DFT results

HSE06 on r²SCAN geometries gives a recoiling N atom in Si3N4 (β-Si3N4 structure, on a threefold axis, bonded to 3 Si, 182-atom cell at 0 K, kicked about 3° off the line of one of its bonds, away from that neighbour, 58° from pointing at a bonded neighbour, 92° from the c axis, on a line that passes 1.2 Å from the N atom 2.5 Å ahead, one trajectory after a recoil of 17.2 eV) (remark: not checked against measurements) a trajectory maximum of E_pot − E_pot(perfect crystal) of 14.89 eV.
HISS predicts that F occupying the oxygen site in a-InGaZnO4 cooled from the melt at 270 K/ps (threefold O site in the pristine host with Ga at 1.80 Å and In at 2.16 and 2.17 Å, EF = EC, ½F2 and ½O2 as references) (remark: a learned potential made the glass; not checked against measurements; one site in one model) has a formation energy in charge state +1 of 0.13 eV and a formation energy in charge state -1 of 0.14 eV.
HSE06 hybrid DFT predicts that a pair made of an interstitial H atom and a N substitutional on O (H_i–N_O) in baddeleyite-type HfO2 (O site type: 3 × Hf at mean 2.08 Å, spin polarization 1 μB at q = +3 and 0 μB at q = +2, metastable minimum used for q = +3) (remark: it has rearranged away from the named sites; one charge is never the lowest (negative U); the pair isn't bound at some charges) has a mass-weighted displacement ΔQ between charge states +3 and +2 of 2.66 amu^½ Å and a max. atomic displacement, +3/+2 of 0.17 Å.
HSE06 hybrid DFT predicts that a Cu substitutional on Zr (Cu_Zr) in monoclinic ZrO2 (P21/c) (charge 0, spin 1/2, about C1 symmetry, nucleus: O with 3 Zr at 2.07 to 2.18 Å, 2.67 Å from the atom with the most spin) has a p-orbital spin population in the atom's PAW sphere of 0.025 electrons.
LAK on r²SCAN geometries gives a Ga atom (bonded to 4 O at 1.79 to 1.86 Å) in amorphous InGaZnO_x (In/Ga/Zn molar ratio 1/2/1) (quenched structure 4, no defects) (remark: such values missed their lab check; a learned potential made the glass) a ⁷¹Ga quadrupole coupling C_Q (eQV_zz/h) of 15.9 MHz.
PBE0-D3(BJ)//ωB97X-D3(BJ) gives the gas-phase reaction Hf(MeCp)2(CH3)2 + B(OH)(OSiH3)2 → Hf(OB(OSiH3)2)(MeCp)(CH3)2 + MeCpH (second reactant: a molecular model of boron's hydroxyl; surface modeled: silica; MeCpH: 1-methylcyclopentadiene) (remark: not checked against measurements; part of the path wasn't followed, so the barrier may be higher) an activation enthalpy at 298 K relative to the separated reactants on the singlet surface of 72.0 kJ mol⁻¹.
r2SCAN meta-GGA gives an O atom (bonded to 2 Ga and 1 Zn; 3.29 Å from the defect) at an O vacancy holding two H (charge +2; as one H on metal and a hydroxyl; the missing O was bonded to 2 In, 1 Ga and 1 Zn; nearest metals In at 2.1 Å, Zn at 2.2 Å, In at 2.2 Å, Ga at 2.4 Å and Ga at 3.7 Å) in amorphous In-Ga-Zn oxide (In:Ga:Zn = 10:1:1) (remark: such values missed their lab check; a learned potential made the glass) a ¹⁷O quadrupole coupling C_Q (eQV_zz/h) of 4.36 MHz and a ηQ of 0.25.
r²SCAN with semicore states predicts that an O atom (bonded to 1 In, 1 Ga and 1 Zn at 1.81 to 2.17 Å) in amorphous In-Ga-Zn oxide (In:Ga:Zn = 5:1:3) (defect-free, quenched sample 1) (remark: such values missed their lab check; a learned potential made the glass) has a ¹⁷O quadrupole coupling C_Q (eQV_zz/h) of 4.12 MHz.